Computed values

With PBE0-D3(BJ)//ωB97X-D3(BJ), we obtain for the reactant complex of the gas-phase ligand exchange Pt(MeCp)(CH3)3 + AlH(CH3)2 → PtH(MeCp)(CH3)2 + Al(CH3)3 (multiplicity: singlet) (remark: not checked against measurements) an enthalpy minus the summed enthalpies of the isolated reactants, all at 298 K of -76.3 kJ/mol. Calculations on the reaction Mo(MeCp)(CO)2(NO) → Mo(MeCp)(CO)(NO)* + CO (Mo(MeCp)(CO)2(NO) = dicarbonyl(methylcyclopentadienyl)(nitrosyl)molybdenum) at a full inhibitor layer of (dimethylamino)trimethylsilane (bound by SiMe3(NMe2) + H* → SiC3H9* + C2H7N; 2.7 per nm²) on amorphous Al2O3 with 7.2 OH per nm² (1.11 nm² cell, gas at 10 Pa) with transition-state theory on r2SCAN+rVV10 (remark: not checked against measurements; an unconfirmed saddle; one patch of a glass that a learned potential made; the slab has a lower form; with estimated vibrations) yield a log10 of the frequency factor for reaction of the adsorbed molecule in s⁻¹ at 250 °C of 11.3 and a log10 of the rate constant from the adsorbed state in s⁻¹ at 250 °C of -13.9. Calculations on hexagonal close-packed Zn (orientation-averaged, single crystal, diffuse surface scattering (p = 0)) with RPBE + a Boltzmann size-effect model yield a thin-film resistivity at 295 K and 5 nm thickness of 17.3 μΩ cm, a thin-film resistivity at 295 K and 10 nm thickness of 12.8 μΩ cm, a thin-film resistivity at 295 K and 20 nm thickness of 10.4 μΩ cm and a thin-film resistivity at 295 K and 50 nm thickness of 8.98 μΩ cm. Calculations on one Ni atom on free-standing graphene with a single C vacancy, at 6% biaxial tension with HSE06+rVV10 on r2SCAN+rVV10 geometries (remark: not checked against measurements; the saddle is unconfirmed; assumes that the spin changes freely; leaving the opening costs more) yield an energy barrier for passing through the monolayer from the landing site of 0.37 eV.